{"compound": "Ag2TaNbO6", "space_group": "R3", "method": "HSE06@PBE", "calculated smallest direct gap [eV]": 4.034}
{"compound": "In2B2N3As", "space_group": "Cm", "system": "at 2.5 GPa", "method": "DFT-PBEsol", "calculated bandgap [eV]": 0.00}